Calculated properties

r2SCAN run on orthorhombic BaP₆N₁₂H₄ in Fmm2 finished: hydrogen 1s occupation number per atom = 0.4, occupied H 1s band center relative to the valence band maximum = -7.38 eV
r2SCAN run on tetragonal ordered Mg₀.₂₅Zn₀.₇₅Cu in P4/mmm finished: copper 3d occupation number per atom = 9.8, band center ε_3d − E_F of occupied Cu states = -3.36 eV, zinc 3d occupation number per atom = 10, band center ε_3d − E_F of occupied Zn states = -7.66 eV
r2SCAN run on cubic Y₄MgNi in F-43m finished: yttrium 4d occupation number per atom = 2.2, band center ε_4d − E_F of occupied Y states = -1.24 eV, nickel 3d occupation number per atom = 8.9, band center ε_3d − E_F of occupied Ni states = -2.04 eV
r2SCAN run on orthorhombic ordered Sc₃.₅In₁.₅N in Cmmm finished: scandium 3d occupation number per atom = 1.7, band center ε_3d − E_F of occupied Sc states = -2.12 eV, indium 5s occupation number per atom = 1.2, band center ε_5s − E_F of occupied In states = -6.11 eV, indium 5p occupation number per atom = 2.7, band center ε_5p − E_F of occupied In states = -2.13 eV
r2SCAN run on orthorhombic Ni₅Pt₆Zn in Cmmm finished: nickel 3d occupation number per atom = 8.7, band center ε_3d − E_F of occupied Ni states = -2.06 eV, platinum 5d occupation number per atom = 9.1, band center ε_5d − E_F of occupied Pt states = -3.63 eV, zinc 3d occupation number per atom = 10, band center ε_3d − E_F of occupied Zn states = -7.28 eV
r2SCAN run on monoclinic Ca₂SiO₄ in C2 finished: silicon 3p occupation number per atom = 0.9, occupied Si 3p band center relative to the valence band maximum = -3.74 eV, oxygen 2p occupation number per atom = 5.3, occupied O 2p band center relative to the valence band maximum = -2.20 eV
r2SCAN run on SrHfGeO5 in C2/c finished: oxygen 2p occupation number per atom = 5.1, occupied O 2p band center relative to the valence band maximum = -2.01 eV
r2SCAN run on orthorhombic Sc₃ZnAl₃ in Imm2 finished: scandium 3d occupation number per atom = 1.9, band center ε_3d − E_F of occupied Sc states = -1.39 eV, zinc 3d occupation number per atom = 9.9, band center ε_3d − E_F of occupied Zn states = -7.47 eV, aluminum 3p occupation number per atom = 2.6, band center ε_3p − E_F of occupied Al states = -2.58 eV
r2SCAN run on tetragonal CeFeSiN in P4/nmm finished: cerium 5d occupation number per atom = 1.8, band center ε_5d − E_F of occupied Ce states = -3.48 eV, cerium 4f occupation number per atom = 1.1, band center ε_4f − E_F of occupied Ce states = -0.70 eV, iron 3d occupation number per atom = 6.8, band center ε_3d − E_F of occupied Fe states = -2.69 eV
r²SCAN+rVV10 run on C15H15IN2O4 in Cc finished: nitrogen 2p occupation number per atom = 3.3, occupied N 2p band center relative to the valence band maximum = -5.58 eV, iodine 5p occupation number per atom = 4.9, occupied I 5p band center relative to the valence band maximum = -1.72 eV
r2SCAN run on rhombohedral Pd₃Au₂Zn₂ in R-3m finished: palladium 4d occupation number per atom = 9.6, band center ε_4d − E_F of occupied Pd states = -2.90 eV, gold 5d occupation number per atom = 9.8, band center ε_5d − E_F of occupied Au states = -4.13 eV, zinc 3d occupation number per atom = 10, band center ε_3d − E_F of occupied Zn states = -7.30 eV
r2SCAN run on Sr2Ca6RhAg in Fm-3m finished: rhodium 4d occupation number per atom = 9.2, band center ε_4d − E_F of occupied Rh states = -2.05 eV, silver 4d occupation number per atom = 9.9, band center ε_4d − E_F of occupied Ag states = -5.25 eV
r2SCAN run on orthorhombic LaNiZn₂ in Cmcm finished: zinc 3d occupation number per atom = 9.9, band center ε_3d − E_F of occupied Zn states = -7.27 eV
r2SCAN run on Sr3Au2Al3 in Cmcm finished: gold 5d occupation number per atom = 9.7, band center ε_5d − E_F of occupied Au states = -5.24 eV, aluminum 3p occupation number per atom = 2.7, band center ε_3p − E_F of occupied Al states = -2.08 eV
r²SCAN+rVV10 run on hexagonal K₃Rh₂Cl₉ in P6₃/mmc finished: potassium 3p occupation number per atom = 6.0, occupied K 3p band center relative to the valence band maximum = -12.40 eV, rhodium 4d occupation number per atom = 7.6, occupied Rh 4d band center relative to the valence band maximum = -2.19 eV, chlorine 3p occupation number per atom = 5.4, occupied Cl 3p band center relative to the valence band maximum = -2.70 eV
r²SCAN+rVV10 run on tetragonal Sr₈Sb₅S in I-4 finished: antimony 5s occupation number per atom = 1.8, band center ε_5s − E_F of occupied Sb states = -7.96 eV, antimony 5p occupation number per atom = 4.9, band center ε_5p − E_F of occupied Sb states = -1.03 eV, sulfur 3p occupation number per atom = 5.4, band center ε_3p − E_F of occupied S states = -2.67 eV
r2SCAN run on rhombohedral KNa₂SbF₆ in R3 finished: potassium 3p occupation number per atom = 6.0, occupied K 3p band center relative to the valence band maximum = -11.43 eV, antimony 5s occupation number per atom = 1.7, occupied Sb 5s band center relative to the valence band maximum = -5.46 eV, antimony 5p occupation number per atom = 1.2, occupied Sb 5p band center relative to the valence band maximum = -4.19 eV
r²SCAN+rVV10 run on cubic CsGeBr3 in Pm-3m finished: cesium 5p occupation number per atom = 6.0, occupied Cs 5p band center relative to the valence band maximum = -8.80 eV, germanium 4s occupation number per atom = 1.9, occupied Ge 4s band center relative to the valence band maximum = -7.67 eV, germanium 4p occupation number per atom = 1.7, bromine 4p occupation number per atom = 5.4
r²SCAN+U run on monoclinic Na₂TlPuCl₈ in P2/m finished: chlorine 3p occupation number per atom = 5.5, occupied Cl 3p band center relative to the valence band maximum = -2.55 eV
r2SCAN run on orthorhombic Sn₃B₃O₇F in Pna2₁ finished: tin 5s occupation number per atom = 1.6, occupied Sn 5s band center relative to the valence band maximum = -3.74 eV, tin 5p occupation number per atom = 1.1, occupied Sn 5p band center relative to the valence band maximum = -2.81 eV, boron 2p occupation number per atom = 1.1, occupied B 2p band center relative to the valence band maximum = -6.12 eV
r2SCAN run on orthorhombic NaNbO₃ in Pna2₁ finished: niobium 4d occupation number per atom = 2.5, occupied Nb 4d band center relative to the valence band maximum = -3.49 eV, oxygen 2p occupation number per atom = 4.9, occupied O 2p band center relative to the valence band maximum = -2.05 eV
r²SCAN+rVV10 run on orthorhombic Sr₂Pd₂Sb₃ in Cmcm finished: palladium 4d occupation number per atom = 9.4, band center ε_4d − E_F of occupied Pd states = -2.98 eV, antimony 5s occupation number per atom = 1.7, band center ε_5s − E_F of occupied Sb states = -9.55 eV, antimony 5p occupation number per atom = 3.9, band center ε_5p − E_F of occupied Sb states = -2.89 eV
r2SCAN run on Ti2In2C in R-3m finished: carbon 2p occupation number per atom = 3.4, band center ε_2p − E_F of occupied C states = -3.50 eV
r2SCAN run on tetragonal NdNi₂Sb₂ in P4/nmm finished: neodymium 5d occupation number per atom = 2.4, band center ε_5d − E_F of occupied Nd states = -2.68 eV, nickel 3d occupation number per atom = 9.0, band center ε_3d − E_F of occupied Ni states = -1.98 eV, antimony 5s occupation number per atom = 1.6, band center ε_5s − E_F of occupied Sb states = -10.19 eV
r2SCAN run on orthorhombic MgPt₅ in Cmmm finished: platinum 5d occupation number per atom = 9.0, band center ε_5d − E_F of occupied Pt states = -3.37 eV
r2SCAN run on rhombohedral ordered CaMg₀.₅Zn₁.₅ in R-3m finished: zinc 3d occupation number per atom = 10, band center ε_3d − E_F of occupied Zn states = -7.24 eV
r²SCAN+rVV10 run on monoclinic ordered PdTe₁.₆Se₀.₄ in Cm finished: selenium 4p occupation number per atom = 4.4, band center ε_4p − E_F of occupied Se states = -3.40 eV
r2SCAN run on orthorhombic Rh₅Zn₆Ga in Immm finished: gallium 4p occupation number per atom = 2.8, band center ε_4p − E_F of occupied Ga states = -4.27 eV
r²SCAN+U run on triclinic ZnFeP₂O₇ in P-1 finished: oxygen 2p occupation number per atom = 5.1, occupied O 2p band center relative to the valence band maximum = -4.64 eV
r2SCAN run on orthorhombic Ta₄PtC₂ in Cmcm finished: tantalum 5d occupation number per atom = 3.8, band center ε_5d − E_F of occupied Ta states = -3.56 eV, platinum 5d occupation number per atom = 8.8, band center ε_5d − E_F of occupied Pt states = -4.53 eV, carbon 2p occupation number per atom = 3.3, band center ε_2p − E_F of occupied C states = -4.83 eV
r2SCAN run on orthorhombic La₁₂InGa₅ in Immm finished: indium 5p occupation number per atom = 2.5, band center ε_5p − E_F of occupied In states = -1.05 eV, gallium 4s occupation number per atom = 1.1, band center ε_4s − E_F of occupied Ga states = -5.76 eV, gallium 4p occupation number per atom = 2.1, band center ε_4p − E_F of occupied Ga states = -1.26 eV
r2SCAN run on hexagonal YNb₄S₈ in P6₃/mmc finished: yttrium 4d occupation number per atom = 1.7, niobium 4d occupation number per atom = 4.1, sulfur 3p occupation number per atom = 4.5, band center ε_3p − E_F of occupied S states = -3.71 eV